{"compound": "reaction Mo(C6H6)2* → Mo(cyclo[CCHCHCHCHCH])(C6H6)* + H* on Mo(111)", "method": "RPBE//rev-vdW-DF2", "apparent activation energy relative to the gas-phase reactant [eV]": 0.90}
{"compound": "reaction Ir(MeCp)(chd)* → Ir(chd)* + (MeCp)* on Ir(111) precovered with 1.2 (MeCp) per nm²", "system": "1.61 nm² cell, chd: 1,3-cyclohexadiene", "method": "RPBE//rev-vdW-DF2", "remark": "the path may rise further; any barrier to entering the layer is left out; only an estimate, as no saddle converged", "apparent activation energy relative to the gas-phase reactant [eV]": 2.61}
{"compound": "reaction Rh(acac)(cod)* → Rh(CH3C(O)CHC(CH2)O)(cod)* + H* on Rh(111) precovered with 2.5 CH3 per nm²", "system": "1.57 nm² cell, acac: acetylacetonate, cod: 1,5-cyclooctadiene", "method": "RPBE//rev-vdW-DF2", "remark": "the search may have missed a lower arrangement of the layer; any barrier to entering the layer is left out", "apparent activation energy relative to the gas-phase reactant [eV]": 0.90}
{"compound": "reaction AlH2(acac)* → AlH2* + acac* on Al-terminated θ-CuAl2(001)", "system": "acac: acetylacetonate", "method": "RPBE//rev-vdW-DF2", "remark": "DFT didn't follow the whole path", "apparent activation energy relative to the gas-phase reactant [eV]": 0.10}
{"compound": "CO2(ads) → CO(ads) + O(ads) on Ru(0001) with a preadsorbed CO density of 9.8 nm⁻²", "system": "slab area 1.02 × 10⁻¹⁴ cm² per cell", "method": "RPBE//rev-vdW-DF2", "remark": "the barrier may be too high, as the path starts above the reactants' lowest state; any barrier to entering the layer is left out", "apparent activation energy relative to the gas-phase reactant [eV]": 1.49}
{"compound": "SiH2I2* dissociation to SiHI2* + H* over the hexagonal MoSi2(10-11) surface with Si termination", "method": "RPBE//rev-vdW-DF2", "remark": "the saddle is mainly another motion than the bond's breaking; further bonds break past the saddle", "apparent activation energy relative to the gas-phase reactant [eV]": 0.55}
{"compound": "reaction SiH2Cl2* → SiH2Cl* + Cl* on Si-terminated C54-TiSi2(111) precovered with 10.3 Cl per nm²", "system": "slab area 1.36 × 10⁻¹⁴ cm² per cell", "method": "RPBE//rev-vdW-DF2", "remark": "the layer has a lower arrangement that the search missed; the surface itself rearranges; counts from the reactant's rearranged layer; may include a further rebuilding of the surface; only an estimate, as no saddle converged", "apparent activation energy relative to the gas-phase reactant [eV]": 4.27}
{"compound": "AlFI2* → AlFI* + I* on Al/Ni-terminated NiAl(110)", "method": "rev-vdW-DF2", "remark": "this method missed its lab check", "apparent activation energy relative to the gas-phase reactant [eV]": -2.03}